DFT results

compound	space group	case	theory	remark	result
c-Si	-	(Zn<sub>Si</sub>–Va<sub>Si</sub>) defect complex, in its lowest form at each charge	HSE06 hybrid DFT	the spin is unsure; it may have changed its form; a charge isn't stable at this strain	thermodynamic transition level -1/-2 above the valence band edge for -2% biaxial strain on (001), in the most stable defect orientation 0.943 eV
aqueous-phase Si–N bond cleavage by H2O, aided by F⁻, in the SiN_x model cluster Si(OH)<sub>3</sub>-NH<sub>2</sub>	-	3 further explicit waters, etchant at 1 mol/L, associative path	LC-ωPBE-D3(BJ)/SMD//B3LYP-D4	this method missed its lab check	relative Gibbs energy of the pre-reactive complex (25 °C, separated reactants as zero) 14.2 kJ mol⁻¹; free energy of the Si–O bond-forming transition state TS1 relative to the isolated reactants at 25 °C 53.4 kJ mol⁻¹; free energy ΔG of the reaction intermediate referenced to infinitely separated reactants (adduct, 25 °C) 48.1 kJ mol⁻¹; relative Gibbs energy of TS2 (Si-N cleavage and H transfer, 25 °C, separated reactants = 0) 62.9 kJ mol⁻¹; Gibbs energy ΔG of the post-reactive complex relative to the reactants at infinite separation (25 °C) -31.3 kJ mol⁻¹
Nb(CH<sub>3</sub>)<sub>3</sub>Cl<sub>2</sub>/SiCl<sub>4</sub>/H<sub>2</sub> thermal ALD of NbSi<sub>2</sub> (dosed in that order) on Si-terminated NbSi<sub>2</sub>(10-12)	-	doses: 10 Pa for 2 s then 100 Pa for 10 s then 100 Pa for 10 s, with 5 s purges	a mean-field microkinetic model on rev-vdW-DF2 (worse than guessing on published processes)	this model missed its lab check; the model has no sink for the precursor's carbon, so any that stays limits growth; some by-products' volatility is assumed; saturation is unsure, as dense layers rebuild the surface; no growth of NbSi2, with solid NbC favoured; that may be false, as this functional puts deposition too far uphill; not yet steady	net growth per cycle (GPC) of Nb at 200 °C 0.00 atoms/nm²; net growth per cycle (GPC) of Si at 200 °C 0.00 atoms/nm²
amorphous InGaZnO4 of low density (5.53 g/cm³)	-	O atom (bonded to 1 In and 2 Ga; 2.41 Å from the defect) at an O vacancy (charge +2; the missing O was bonded to 1 In, 2 Ga and 1 Zn; nearest metals In at 2.4 Å, Ga at 2.5 Å, Zn at 2.5 Å, Ga at 2.7 Å and Ga at 3.3 Å)	r2SCAN meta-GGA	not checked against measurements; a learned potential made the glass; without the cell's charged background, about 0.2 eV higher per unit of positive charge; with the core hole its sign may differ	initial-state ΔBE(O 1s) vs. the O mean in the defect-free film 0.86 eV; O 1s binding energy shift without final-state effects, relative to the same atom in the absence of the defect 0.61 eV
wurtzite AlN	P6<sub>3</sub>mc, hexagonal	(O<sub>N</sub>–O<sub>N</sub>) defect complex, charge 0, atom: O with 3 Al at 1.80 to 1.82 Å, part of the defect	HSE06 ΔSCF on r2SCAN geometries	such values missed their lab check	ΔE<sub>B</sub>(O 1s) relative to O_N (q = +1) -2.46 eV
alpha-Al<sub>2</sub>O<sub>3</sub>	-	S<sub>O</sub>, net spin 1 μB at charge +1 and 0 μB at charge 0	HSE06 hybrid DFT	one charge is never the lowest (negative U); such values missed their lab check	Franck–Condon shift d<sub>FC</sub> in charge state +1, from the geometry of charge state 0 1.13 eV; S (q = +1, from the q = 0 geometry) 16; 1D effective phonon energy ħΩ, charge +1, +1/0 CCD 61 meV; Franck–Condon shift d<sub>FC</sub> in charge state 0, from the geometry of charge state +1 1.24 eV; S (q = 0, from the q = +1 geometry) 16; 1D effective phonon energy ħΩ, charge 0, +1/0 CCD 67 meV
HfCp2Cl2 adsorbed on bare β-Mo2N(001)	-	coverage 0.69 per nm², intact	vdW-DF2	the surface is metastable, as it has a lower form; at best metastable, as a reacted form is lower in r2SCAN+rVV10	shortest bond from adsorbate Cl to surface Mo 2.63 Å
the reaction NH2* + O* → NH* + OH* on Si-terminated tetragonal WSi2(112)	-	-	harmonic transition-state theory on r2SCAN+rVV10//rev-vdW-DF2	the same calculation in rev-vdW-DF2 missed its lab check on barriers	log₁₀(k_−1/s⁻¹), reverse step, per site with θ = 1 for each reacting adsorbate, T = 300 °C 3.5